DFT results

MgO (Fm-3m), N on O's site next to N on O's site, charge +2, spin 1, about D2h symmetry | DD-PBE0 on HSE06 geometries (remark: such values missed their lab check; not corrected for spin contamination; values under 150 MHz may be the supercell's) | spin-spin contribution to the zero-field splitting D: 24961 MHz | magnitude of the zero-field splitting parameter E (spin-spin contribution only): 42 MHz
BN (F-43m), Mg on B's site, charge +1, spin 1, about C3v symmetry | HSE06 (remark: such values missed their lab check; probably depends on the cell's size; not corrected for spin contamination) | spin-spin contribution to the zero-field splitting D: 1631 MHz | magnitude of the zero-field splitting parameter E (spin-spin contribution only): 0.00 MHz
alpha-quartz SiO2 (P3221), Hf on Si's site next to interstitial O, charge +2, spin 1, about C1 symmetry | PBEsol on HSE06 geometries (remark: such values missed their lab check; not corrected for spin contamination) | spin-spin contribution to the zero-field splitting D: 47573 MHz | magnitude of the zero-field splitting parameter E (spin-spin contribution only): 178 MHz
cubic diamond (C), Cd_C defect, charge +1, spin 3/2, about Td symmetry | DD-PBE0 on HSE06 geometries (remark: such values missed their lab check; not corrected for spin contamination; values under 150 MHz may be the supercell's) | spin-spin contribution to the zero-field splitting D: 0.00 MHz | magnitude of the zero-field splitting parameter E (spin-spin contribution only): 0.00 MHz
diamond cubic Si, Te_Si–V_Si center, charge 0, spin 1, about C3v symmetry | r2SCAN on HSE06 geometries (remark: such values missed their lab check; the ground state is unsure; not corrected for spin contamination) | spin-spin contribution to the zero-field splitting D: 521 MHz | magnitude of the zero-field splitting parameter E (spin-spin contribution only): 0.00 MHz